orthorhombic CdSe in Cmc21, No. 36, neutral point defect Cd_i, -0.8% biaxial (11-20) strain, 32-atom supercell, Cd-rich conditions by DFT-PBE (remark: doubtful: it includes the strain energy of another functional's geometry) -> E_f 2.1 eV
MoPBr, neutral P vacancy in a sheet, 36-atom cell, from the pure elements by SevenNet-l3i5 (machine-learned potential) -> E_f 2.3 eV
trigonal Pt3S2Se4 in P3m1, No. 156, neutral point defect V_Pt (site 3 of 3), 36-site supercell, all Δμ = 0 relative to the elemental phases by r2SCAN+D3(BJ) -> E_f 4.1 eV
AgCu3Ni2Sn2 in Pm, neutral Sn vacancy (site 2 of 2), 32-atom cell, from the pure elements by DFT-r2SCAN (remark: doubtful: it includes the strain energy of another functional's geometry) -> E_f 0.6 eV
Ti4Pt3NiSi8 in Pm, neutral Ti vacancy (next to 2 Pt and 6 Si), 32-atom cell, from the pure elements by DFT-PBEsol (remark: doubtful: it includes the strain energy of another functional's geometry) -> E_f 2.3 eV
monoclinic ordered Hf0.25Ti0.25Zr0.5SiO4 in C2, No. 5, neutral point defect V_Si (site 1 of 3), 24-site supercell, all Δμ = 0 relative to the elemental phases by PW91 (remark: doubtful: it includes the strain energy of another functional's geometry) -> E_f 12.5 eV
Hf4TiN5 in R-3m, neutral N vacancy (site 2 of 3), 30-atom cell, from the pure elements by revPBE (remark: doubtful: it includes the strain energy of another functional's geometry) -> E_f 3.3 eV
orthorhombic MnS in Cmc21, No. 36, neutral point defect V_S, supercell of 32 atoms, under sulfur-rich conditions by PET-OMat-S (machine-learned potential) -> E_f 3.9 eV
trigonal ZnSiN2 in P3m1, No. 156, neutral point defect Si_i, 36-site supercell, all Δμ = 0 relative to the elemental phases by WC (remark: doubtful: it includes the strain energy of another functional's geometry) -> E_f 3.3 eV
Hf3ZrS8 in C2/m, neutral Hf vacancy (site 2 of 2), 24-atom cell, from the pure elements by MACE-MPA-0 (machine-learned potential) (remark: doubtful: it includes the strain energy of another functional's geometry) -> E_f 9.0 eV
monoclinic WTi3Si3Ge in Pm, No. 6, neutral point defect Ge_W, 32-site supercell, all Δμ = 0 relative to the elemental phases by DFT-PBE -> E_f 1.0 eV
tetragonal Sr2TiTaO6 in P4/mmm, No. 123, neutral point defect H_i, 30-site supercell, all Δμ = 0 relative to the elemental phases by revPBE (remark: doubtful: it includes the strain energy of another functional's geometry) -> E_f 2.9 eV
rhombohedral TiHfCN in R3m, No. 160, neutral point defect V_Hf, 28-site supercell, all Δμ = 0 relative to the elemental phases by DFT-PBEsol (remark: doubtful: it includes the strain energy of another functional's geometry) -> E_f 6.0 eV
trigonal ordered Cd0.5Zn0.5S0.5Se0.5 in P3m1, No. 156, neutral point defect V_Se, 36-site supercell, all Δμ = 0 relative to the elemental phases by DFT-PBEsol -> E_f 3.3 eV
rhombohedral Al2CTe in R3m, No. 160, neutral point defect Te_i, 28-site supercell, all Δμ = 0 relative to the elemental phases by DFT-PBEsol -> E_f 1.2 eV
monoclinic HfTa4C5 in C2/m, No. 12, neutral point defect N_i, 30-site supercell, all Δμ = 0 relative to the elemental phases by r2SCAN+rVV10 (remark: doubtful: it includes the strain energy of another functional's geometry) -> E_f 3.9 eV